Simulation summary

When the band of the rock of NH2 bonded to Si (mixed with the motion of the slab's own bonds; 7 modes per cell) at the reacting site before the step N-H* + HfCl4 → N-HfCl3* + HCl on SiO2(101) (α-cristobalite, 4.9 NH2/nm²) (1.6 nm² cell) is calculated with r²SCAN+rVV10 (remark: such values missed their lab check in r2SCAN+rVV10; one of several forms of this termination), the ω_harm (intensity-weighted mean) is 918 cm-1 and the harmonic wavenumber after deuteration (H → D) is 768 cm-1.
When a 2-atom palladium cluster supported on the bare (10-10) surface of wurtzite ZnO (lowest flat-lying form) is calculated with r²SCAN+rVV10, the shortest Pd-Pd internuclear distance in the cluster is 2.52 Å, the d_min to surface O is 2.12 Å, the net Bader charge of the cluster is 0.16 e, the total Hirshfeld spin moment of the cluster is 1.6 μB and the E_adh (vs. isolated cluster at its as-adsorbed geometry, positive if bound) is 3.59 eV.
When a nearest-neighbor Cu(i)–La(Hf) pair in m-HfO2 (charge -1, spin 1/2, about C1 symmetry, nucleus: Cu with 3 O at 1.94 to 2.23 Å and 4 Hf at 2.59 to 2.77 Å, part of the defect and with the most spin) is calculated with DD-PBE0 on HSE06 geometries (remark: not checked against measurements; this charge is never the stable one), the ⁶³Cu quadrupole coupling constant C_Q is -52.3 MHz.
When an orthorhombic (Pca2_1) Hf0.5Zr0.5O2(001) ferroelectric capacitor with Ti-terminated TiN(111) electrodes at zero bias (8 cation planes thick, ordered alloy, rock-salt TiN strained to fit the film, abrupt single-domain model, polarization counted from cubic fluorite, with Y in place of all the outermost cations and 1/2 O removed for each outermost cation at its top interface, at the bottom electrode) is calculated with RPBE on r²SCAN+rVV10 geometries (remark: the same calculation in r2SCAN+rVV10 missed its lab check; includes any change in the interface's bonding), the change in the interfacial barrier E_C − E_F on ferroelectric switching (P away from minus toward the electrode) is 0.42 eV.